HISS run on monoclinic HfO2 (P21/c), Au on Hf's site, net spin 1 μB at charge -2 and 0 μB at charge -3 (remark: it has rearranged away from the named sites; the carrier changes its orbital on the way; one vibration describes it poorly; the host also self-traps holes; from an extrapolated curve; such barriers missed their lab check, and real ones can be far lower) finished: classical barrier for hole capture at charge state -3 (configuration-coordinate diagram) = 0.35 eV
DD-r2SCAN run on β-N4Si3, Pt_i center, total spin moment of 0 μB in the 0 charge state and 1 μB in the -1 charge state (remark: one charge is never the lowest (negative U); from an extrapolated curve; such barriers missed their lab check, and real ones can be far lower) finished: height of the crossing point above the initial-state minimum in the configuration coordinate diagram, electron capture at q = 0 = 0.26 eV
r²SCAN run on gallium nitride GaN, Ge_Ga–H_i center, total spin moment of 1 μB in the +1 charge state and 0 μB in the 0 charge state, with a metastable structure in the +1 charge state (remark: one charge is never the lowest (negative U); the pair isn't bound at some charges; such barriers missed their lab check, and real ones can be far lower) finished: height of the crossing point above the initial-state minimum in the configuration coordinate diagram, electron capture at q = +1 = 0.06 eV, Marcus electron-capture barrier, q = +1 = 0.09 eV, classical barrier for hole capture at charge state 0 (configuration-coordinate diagram) = 0.00 eV, hole capture barrier from Marcus theory (initial charge state 0) = 0.01 eV
DD-r2SCAN run on low quartz (O2Si), Mg_Si–H_i center, total spin moment of 1 μB in the 0 charge state and 0 μB in the -1 charge state (remark: from an extrapolated curve; such barriers missed their lab check, and real ones can be far lower) finished: classical barrier for hole capture at charge state -1 (configuration-coordinate diagram) = 0.97 eV
r²SCAN run on CuAu-I ordered InGaAs2 (P-4m2), Ir on Ga's site, net spin 1 μB at charge +1 and 2 μB at charge 0 (remark: the spin is unsure; one charge would lose its carrier to a band; such barriers missed their lab check, and real ones can be far lower) finished: height of the crossing point above the initial-state minimum in the configuration coordinate diagram, electron capture at q = +1 = 0.04 eV, Marcus electron-capture barrier, q = +1 = 0.04 eV, hole capture barrier from Marcus theory (initial charge state 0) = 0.08 eV
r²SCAN run on Si, Fe_i–H_i center, total spin moment of 2 μB in the +1 charge state and 3 μB in the 0 charge state, with a metastable structure in the 0 charge state (remark: one vibration describes it poorly; from an extrapolated curve; such barriers missed their lab check, and real ones can be far lower) finished: height of the crossing point above the initial-state minimum in the configuration coordinate diagram, electron capture at q = +1 = 0.02 eV, classical barrier for hole capture at charge state 0 (configuration-coordinate diagram) = 0.01 eV
HISS run on wurtzite AlN (P63mc), Hg on Al's site, net spin 1 μB at charge 0 and 0 μB at charge -1 (remark: from an extrapolated curve; such barriers missed their lab check, and real ones can be far lower) finished: classical barrier for hole capture at charge state -1 (configuration-coordinate diagram) = 0.38 eV
DD-r2SCAN run on indium gallium zinc oxide InGaZnO4 (P2/m), V_Ga–V_O center, cations ordered, O site, first shell of 2 Ga + 2 Zn with mean distance 1.99 Å, m_tot = 1 μB at q = +2 and 2 μB at q = +1, metastable (not lowest-energy) state at q = +2 (remark: may be a broken-symmetry spin state; one charge is never the lowest (negative U); such barriers missed their lab check, and real ones can be far lower) finished: height of the crossing point above the initial-state minimum in the configuration coordinate diagram, electron capture at q = +2 = 1.80 eV, Marcus electron-capture barrier, q = +2 = 0.82 eV, classical barrier for hole capture at charge state +1 (configuration-coordinate diagram) = 0.00 eV, hole capture barrier from Marcus theory (initial charge state +1) = 0.00 eV